Simulation summary

Task: estimate the r²SCAN result for an O atom (bonded to 3 In and 1 Zn; 3.10 Å from the defect) at an O vacancy holding one H (charge -1; as H on metal; the missing O was bonded to 1 In, 1 Ga and 2 Zn; nearest metals Zn at 1.6 Å, In at 2.0 Å, In at 2.2 Å, Zn at 2.3 Å and Ga at 3.0 Å) in amorphous mixed oxide of indium, gallium and zinc in the atomic proportions 4:2:3 (remark: not checked against measurements; a learned potential made the glass; it may ionize in a larger cell; metals trap two of the electrons, and in HSE06 such forms are almost never as stable as charge +1; without the cell's charged background, about 0.2 eV higher per unit of positive charge; with the core hole its sign may differ).
Answer: initial-state oxygen 1s core-electron binding energy minus its mean value in the film without defects -0.04 eV and initial-state contribution to the O 1s binding energy shift, referenced to the same atom with no defect present -0.19 eV

Q: What does rev-vdW-DF2//r2SCAN+rVV10 give for the reaction H2(g) → H* + H* (dissociative adsorption; H goes to the Al adatom and H to the N rest atom) at an adatom and the nearest rest atom (bare Al and bare N) on 2×2 Al adatom structure of clean AlN(000-1) (A = 1.00 nm² per surface cell) (remark: r2SCAN+rVV10 missed its lab check on barriers)?
A: The energy barrier measured from the adsorbed state is 0.31 eV, the ΔETS with reactants at infinite separation as reference is 0.19 eV and the energy barrier of the reverse step is 2.59 eV.

Q: What does transition-state theory on optB88-vdW//r2SCAN+rVV10 give for bis(cyclopentadienyl)dimethylhafnium adsorbed on a full inhibitor layer of trimethoxy(propyl)silane (bound by Si(nPr)(OMe)3 → SiC5H13O2* + CH2O* + ½ H2; 2.0 per nm²), less one molecule per cell, on W(110) (clean surface) (1.48 nm² periodic slab, gas held at 10 Pa) (remark: not checked against measurements; the reference layer relaxed to a lower form; with estimated vibrations)?
A: The common logarithm of the fraction of sites occupied by the intact molecule at equilibrium at 250 °C, disregarding reactions is -0.2.

Task: estimate the one-shot HSE06 on r2SCAN+rVV10 orbitals and geometries result for an isolated slab with 6 metal-atom layers built from bulk ferroelectric Pca21 Hf₀.₅Zr₀.₅O₂ in the (010) orientation (2 HCl adsorbed for every 27 Å² of each face, alternately stacked Hf and Zr planes, polar direction parallel to c) (remark: not checked against measurements; sensitive to the arrangement of H).
Answer: Δ(E_vac − E_VBM) relative to the bare film (bulk VBM, mean of the two faces) 1.00 eV

Q: What does r2SCAN-D4//ωB97X-D3(BJ) give for the gas-phase ion-pair formation e⁻ + BH2(OtBu) → BH2⁻ + OtBu⁺ (rearranged) + e⁻ (remark: not checked against measurements; a ground state's spin is unsure)?
A: The thermochemical threshold Eth(0 K) is 11.15 eV.

Q: What does CCSD(T)//ωB97X-D3(BJ) give for the gas-phase oxidative addition Ni(CO)3 + H2 → NiH2(CO)3 (remark: the same calculation in ωB97M-V missed its lab check on activation energies; a large T1 diagnostic; its basis overbinds saddles with such heavy atoms, so the barrier is probably too low)?
A: The TS enthalpy at 298 K relative to separated reactants (singlet pathway, step 2 of 2) is 134.7 kJ/mol.

Task: estimate the r²SCAN result for a Zn atom (bonded to 5 O; 3.81 Å from the defect) at an O vacancy (charge +2; the missing O was bonded to 2 In and 2 Zn; nearest metals In at 2.4 Å, Zn at 2.7 Å, In at 2.8 Å, Zn at 3.2 Å and In at 3.6 Å) in amorphous mixed oxide of indium, gallium and zinc in the atomic proportions 2:1:2 (remark: not checked against measurements; a learned potential made the glass; includes a lasting rearrangement of the glass; without the cell's charged background, about 0.2 eV higher per unit of positive charge; with the core hole its sign may differ).
Answer: initial-state zinc 1s core-electron binding energy minus its mean value in the film without defects 0.14 eV and initial-state contribution to the Zn 1s binding energy shift, referenced to the same atom with no defect present -0.11 eV

Task: estimate the r²SCAN result for Mo incorporated on the Y sublattice (Mo(Y)) in monoclinic Al₃N₄Y (space group Cm) (alloy with an ordered atomic arrangement) (remark: this charge state isn't settled).
Answer: nearest-neighbour distance dNN of Mo (neighbour: N), charge 0 1.97 Å and Mo off-site displacement, q = 0 0.23 Å